a short-circuited TaN(111)/Hf0.5Zr0.5O2(001)/TaN(111) capacitor with a polar Pca2_1 film and Ta-terminated electrodes (8 cation planes thick, ordered alloy, rock-salt TaN strained to fit the film, abrupt single-domain model, polarization counted from cubic fluorite, with 1/2 O added and 1/2 H added for each outermost cation at its top interface, polarized toward the top interface, at the interface that the polarization points away from) was studied in r²SCAN+rVV10 (remark: not checked against measurements; an electrode reconstructed), where its areal density of O(film)–Ta(electrode) contacts equals 22.7 per nm², its closest O(film)···Ta(electrode) contact equals 2.11 angstrom, its mean contact distance d(O_film–Ta_electrode) equals 2.18 angstrom, its areal density of Hf(film)–Ta(electrode) contacts equals 12.6 per nm², its closest Hf(film)···Ta(electrode) contact equals 2.91 angstrom and its mean contact distance d(Hf_film–Ta_electrode) equals 3.46 angstrom.